DFT results

Formula, System, Method, Remark, BE(Zr 3d5/2) relative to E_vac of the surface prior to adsorption (single-line experimental calibration) [eV]
(1̄11)-oriented monoclinic ZrO₂ after surface hydroxylation (4.5 × 10¹⁴ OH/cm² in bridging sites), "surface Zr atom (bonded to 6 O; 1.3 Å below the adsorbate-free surface's top heavy atom) beside the adsorbed product of the step OH* + aniline → NHPh* + H2O, 0.75 nm⁻² coverage", r2SCAN ΔSCF on r2SCAN+rVV10 geometries, "its lab check passed, but had no case like this; its calibration, in a metal, may not carry over; the product may have lower forms; less sure for a transition metal in a compound", 186.48